Calculated properties

compound & system & functional & remark & result \\
\hline
two-atom system of uncharged Be and Rb in free space & lowest-lying state found, central collision (b = 0), energy in the centre-of-mass frame & scalar-relativistic LDA & not checked against measurements & distance of closest approach r0 at E = 1 eV 2.277 Å; distance of closest approach r0 at E = 3 eV 1.860 Å; distance of closest approach r0 at E = 10 eV 1.400 Å; distance of closest approach r0 at E = 30 eV 1.089 Å; distance of closest approach r0 at E = 100 eV 0.781 Å; distance of closest approach r0 at E = 300 eV 0.537 Å \\
an isolated pair of neutral Ru and I atoms & lowest electronic state found, head-on collision, by centre-of-mass energy & scalar-relativistic Hartree-Fock & not checked against measurements & distance of closest approach r0 at E = 1000 eV 0.717 Å; distance of closest approach r0 at E = 3000 eV 0.516 Å \\
two-atom system of uncharged Si and Pb in free space & lowest-lying state found, central collision (b = 0), energy in the centre-of-mass frame & scalar-relativistic MP2 & not checked against measurements; less sure, as one determinant describes the pair poorly & distance of closest approach r0 at E = 1000 eV 0.592 Å \\
an isolated pair of neutral C and Hg atoms & lowest electronic state found, head-on collision, by centre-of-mass energy & scalar-relativistic r2SCAN & not checked against measurements & distance of closest approach r0 at E = 1000 eV 0.4571 Å; distance of closest approach r0 at E = 3000 eV 0.303 Å \\